Within PBE0-D3(BJ)//ωB97X-D3(BJ), electron-impact ion-pair formation from gas-phase PH2(OH) giving PH(OH)⁺ and H⁻ (remark: not checked against measurements) is found to have a thermochemical onset at 0 K of 10.99 eV.
Within PBE0-D3(BJ)//ωB97X-D3(BJ), the gas-phase dissociative ionization e⁻ + IrO2H → Ir(O)H + O⁺ + 2 e⁻ (remark: not checked against measurements) is found to have a thermochemical onset at 0 K of 19.52 eV.
Within CCSD(T)//ωB97X-D3(BJ), the gas-phase ion-pair formation e⁻ + GaH(OiPr) → Ga(OiPr)⁺ + H⁻ + e⁻ (remark: not checked against measurements) is found to have a thermochemical onset at 0 K of 9.26 eV.
Within r2SCAN-D4//ωB97X-D3(BJ), the gas-phase dissociative electron attachment e⁻ + GeMe3(OtBu) → GeMe3⁻ + OtBu (remark: not checked against measurements) is found to have a thermochemical onset at 0 K of 2.64 eV.
electron-impact ion-pair formation from gas-phase PO2Cl giving PO2⁺ and Cl⁻ was studied in ωB97M-V//ωB97X-D3(BJ) (remark: not checked against measurements), where its thermochemical onset at 0 K equals 10.71 eV.
Within PBE0-D3(BJ)//ωB97X-D3(BJ), the gas-phase dissociative ionization e⁻ + GaH2Me → GaH2 + CH3⁺ + 2 e⁻ (remark: not checked against measurements) is found to have a thermochemical onset at 0 K of 13.12 eV.
Cl⁺ fragment ion production via e⁻ + CFClBrI → CFBrI + Cl⁺ + 2e⁻ in the gas phase was studied in PBE0-D3(BJ)//ωB97X-D3(BJ), where its thermochemical onset at 0 K equals 16.03 eV.
Within ωB97M-V//ωB97X-D3(BJ), the gas-phase dissociative ionization e⁻ + Ru(CO)(PMe3) → Ru(PMe3) + CO⁺ + 2 e⁻ (remark: not checked against measurements; far from the other functionals; a ground state's spin is unsure) is found to have a thermochemical onset at 0 K of 16.07 eV.
Within PBE0-D3(BJ)//ωB97X-D3(BJ), the gas-phase dissociative ionization e⁻ + Me2S2 → CH3SSCH2⁺ (rearranged) + H + 2 e⁻ (parent molecule: dimethyl disulfide) (remark: not checked against measurements) is found to have a thermochemical onset at 0 K of 10.70 eV.
Within PBE0-D3(BJ)//ωB97X-D3(BJ), the gas-phase dissociative electron attachment e⁻ + AlH3(NCMe) → AlH2(NCMe) + H⁻ (NCMe: acetonitrile) (remark: not checked against measurements) is found to have a thermochemical onset at 0 K of 2.58 eV.
the gas-phase dipolar dissociation e⁻ + ZnF → Zn⁺ + F⁻ + e⁻ was studied in PBE0-D3(BJ)//ωB97X-D3(BJ) (remark: not checked against measurements), where its thermochemical onset at 0 K equals 8.97 eV.
Within CCSD(T)//ωB97X-D3(BJ), the gas-phase dissociative electron attachment e⁻ + SnOBr → SnO⁻ + Br (remark: not checked against measurements) is found to have a thermochemical onset at 0 K of 0.52 eV.
Within r2SCAN-D4//ωB97X-D3(BJ), the gas-phase dissociative electron attachment e⁻ + ScCl2Br → ScCl2 + Br⁻ (remark: not checked against measurements) is found to have a thermochemical onset at 0 K of 1.31 eV.
Within PBE0-D3(BJ)//ωB97X-D3(BJ), dissociative electron attachment to gas-phase CF3CH=CF2 giving F⁻ + CF3CHCF (parent molecule: 1,1,3,3,3-pentafluoropropene) (remark: not checked against measurements) is found to have a thermochemical onset at 0 K of 2.18 eV.
the gas-phase dissociative electron attachment e⁻ + MoOClI → MoClI⁻ + O was studied in r2SCAN-D4//ωB97X-D3(BJ) (remark: not checked against measurements), where its thermochemical onset at 0 K equals 4.16 eV.
Within ωB97M-V//ωB97X-D3(BJ), the gas-phase dissociative ionization e⁻ + Al(iPr)Cl → AlCl + iPr⁺ + 2 e⁻ (remark: not checked against measurements) is found to have a thermochemical onset at 0 K of 8.15 eV.